Simulation summary

Pb$_{\mathrm{Zn}}$ in sphalerite zinc monoselenide (charge 0, atom: Zn with 4 Se at 2.43 to 2.46 Å, 4.1 Å from the defect) was studied in HSE06 ΔSCF on r²SCAN geometries (remark: such values missed their lab check, which had only other elements), where its Zn 2p binding energy shift with respect to the pristine bulk equals -0.01 eV.

Within r²SCAN with HSE06 band edges, Mn$_{\mathrm{i}}$ in cubic strontium titanium trioxide (best-case growth conditions for incorporation, μ_Mn = 0 eV with the elemental standard state as zero) (remark: a lower state may be missing; an unsure finite-size correction; not checked against measurements) is found to have a formation energy at the VBM for charge state +7 of -6.02 eV.

MoBr4 adsorbed on Si-terminated Mo5Si3(110) was studied in rev-vdW-DF2 (remark: some starts fell apart, so it may be short-lived), where its d$_{min}$(Mo–Si), adsorbate Mo to surface Si equals 2.45 Å, its minimum Mo-Mo bond length between adsorbate and surface equals 2.90 Å, its d$_{min}$(Br–Mo), adsorbate Br to surface Mo equals 2.68 Å and its longest Mo-Br bond length in the adsorbate equals 2.65 Å.

a C vacancy near the SiO$_{2}$/4H-SiC(1-100) interface (at a depth of 2.0 Å in the 4H-SiC from interface 1, site bound to 4 Si) was studied in r²SCAN (remark: one site in one model; the same calculation in HSE06 missed its lab check), where its spacing of the (q/q−1) and (q+1/q) charge transition levels, U_eff = ε(q/q−1) − ε(q+1/q), at q = -1 equals 0.08 eV and its spacing of the (q/q−1) and (q+1/q) charge transition levels, U_eff = ε(q/q−1) − ε(q+1/q), at q = -2 equals 1.67 eV.

Within HSE06 on r²SCAN geometries, an O atom (bonded to 3 In and 1 Zn at 1.98 to 2.30 Å) (the higher in coupling of 2 such) in amorphous In-Zn oxide (In:Zn = 2:1) (defect-free, quenched sample 6) (remark: such values missed their lab check; a learned potential made the glass) is found to have a ¹⁷O QCC (C_Q) of 2.21 MHz.

Within RPBE//r²SCAN+rVV10, the reaction Si-H* + Fe(iPr-amd)2 → Si-Fe(iPr-amd)* + HiPr-amd (ligand exchange on a hydrogen-ended surface; iPr-amd = N,N'-diisopropylacetamidinato) on Si(100)-(2×1) with H-Si-Si-H surface dimers (cell cross-section 1.18 nm² parallel to the surface) (remark: not checked against measurements; crowded by its periodic images) is found to have an activation energy from the adsorbed state of 1.68 eV, a transition-state energy relative to the separated reactants of 2.77 eV and a reverse activation energy from the adsorbed products of 0.94 eV.

Within r²SCAN+rVV10//rev-vdW-DF2, the reaction Ti(N(CH3)2)2Cl2* → Ti(N(CH3)2)Cl2* + N(CH3)2* on Al-terminated Al3Ti(110) precovered with 8.6 Cl per nm² (1.4 nm² cell) (remark: the same calculation in rev-vdW-DF2 missed its lab check on clean surfaces' barriers; the surface itself rearranges; may include the slab's own magnetism; the program warned about an electronic state; may include a further rebuilding of the surface; the layer is metastable; only an estimate, as no saddle converged; it binds differently on the clean surface) is found to have a change in transition-state energy from the clean surface, with both energies relative to the gas of 4.24 eV.

A nearest-neighbor Si$_{\mathrm{Al}}$–Y$_{\mathrm{Al}}$ pair in wurtzite aluminium nitride (lowest-energy configuration for each charge state) was studied in HSE06 (remark: not checked against measurements), where its hydrostatic strain-induced shift in formation energy for charge state q = 0 at ΔV/V = -1.5% equals 213 meV, its hydrostatic strain-induced shift in formation energy for charge state q = 0 at ΔV/V = +1.5% equals -208 meV, its formation energy at -2% (001) biaxial strain relative to the unstrained crystal, q = 0 equals 422 meV, its ΔE$_{form}$ (-1% strain, uniaxial stress ∥ [100], q = 0, most stable orientation) equals 49 meV and its ΔE$_{form}$ (+1% strain, uniaxial stress ∥ [100], q = 0, most stable orientation) equals -102 meV.

the reactant complex (RC) of the protolysis MoOCl$_{4}$(g) + CH$_{3}$CH$_{2}$OH(g) → MoO(CH$_{3}$CH$_{2}$O)Cl$_{3}$(g) + HCl(g) (multiplicity = 1) was studied in ωB97M-V//ωB97X-D3(BJ) (remark: not checked against measurements), where its H$_{rel}$ (298 K, separated reactants as zero) equals -70.5 kJ mol⁻¹.

Within ωB97X-D3(BJ), the reaction of Ta(CH$_{3}$O)$_{3}$(NH$_{2}$)$_{2}$ with NH$_{3}$ to form Ta(CH$_{3}$O)$_{2}$(NH$_{2}$)$_{3}$ and CH$_{3}$OH in the gas phase is found to have an entropy of activation at 298 K and 1 bar (singlet pathway, from separated reactants) of -159.8 J/(mol K) and a change in zero-point energy on going from the free reactants to the singlet transition state of -2.3 kJ mol⁻¹.

[Sb(H$_{2}$PO$_{4}$)$_{2}$(OH)(H$_{2}$O)] (solvent: water) (seesaw, singlet, ligand bound by 2 phosphoryl O, protonated at phosphoryl O ×4; ligand, in any protonation state: phosphate) was studied in ωB97M-V/SMD//B3LYP-D4 with no outer waters, where its IAO net charge q(Sb) equals 1.72 e, its average H$_{2}$PO$_{4}$ ligand charge (IAO) equals -0.70 e, its IAO fragment charge of coordinated H2O equals 0.13 e, its intrinsic atomic orbital (IAO) charge of the hydroxo ligand equals -0.44 e and its net atomic charge of the most positive H from IAO population analysis equals 0.443 e.

A Ga atom (bonded to 5 O; 2.62 Å from the defect) at interstitial H (charge -1; as H on metal; nearest metals Zn at 1.6 Å, Ga at 2.6 Å, Zn at 2.7 Å, Zn at 3.0 Å and Ga at 3.0 Å) in a-GaZnO (Ga:Zn = 1:5) was studied in r²SCAN (remark: not checked against measurements; a learned potential made the glass; usually not the lowest form at this charge; includes a lasting rearrangement of the glass; without the cell's charged background, about 0.2 eV higher per unit of positive charge; with the core hole its sign may differ), where its Ga 1s binding energy shift without final-state effects, relative to the Ga average in the defect-free film equals -0.12 eV and its initial-state Ga 1s core-level shift (CLS) from the same atom's binding energy in the pristine structure equals -0.07 eV.

A Ga atom (bonded to 5 O at 1.84 to 2.08 Å) in amorphous In-Ga oxide (In:Ga = 2:1) (defect-free, quenched sample 6) was studied in r²SCAN (remark: such values missed their lab check; a learned potential made the glass), where its C_Q (e²qQ/h) of ⁷¹Ga equals 10.2 MHz and its asymmetry η$_{Q}$ of the quadrupole coupling tensor equals 0.77.

Within PBEsol ΔSCF on HSE06 geometries, a Si atom (bonded to 1 H at 1.70 Å and 4 Si at 2.35 to 2.54 Å; bonded to the added H; 0.9 Å into the Si from the interface) at interstitial H (charge -1; 1.9 Å into the Si from the interface) in a stack of coherently strained Si on Si$_{0.75}$Ge$_{0.25}$(001) (remark: atoms' shifts narrowly missed their lab check; one small model of the interface; the frozen core made Si's shifts 12% too large in test molecules) is found to have a Si 2p BE shift vs. the same atom without the defect of -0.38 eV, a Si 2p core-level shift in the initial-state approximation, with respect to the same atom in the absence of the defect of -0.40 eV and a final-state relaxation contribution to the Si 2p BE shift vs. the same atom with no defect of 0.02 eV.

Within RPBE//r²SCAN+rVV10, the ligand transfer F* + SOCl2 → Cl* + SOFCl, which hands Cl to a top Al atom (originally bonded to 4 F and 2 O) on amorphous AlOF (1.39 nm² cell) (remark: not checked against measurements; includes a rearrangement after desorption; one site of one small amorphous model; the starting site has a lower form) is found to have a desorption energy of the product molecule of -1.08 eV.

the aqueous-phase F⁻ attack that cleaves the Si–N bond of the SiN_x model cluster SiF$_{3}$-NHSiF$_{3}$ (3 additional explicit water molecules, 1 M etchant, associative pathway, not the lowest path found) was studied in LC-ωPBE-D3(BJ)/SMD//B3LYP-D4 (remark: this method missed its lab check; ωB97M-V's Si-N barriers are far below those from measured etch rates), where its overall free-energy barrier ΔG‡ (25 °C, largest climb from the reactants or any earlier minimum) equals 52.6 kJ mol⁻¹.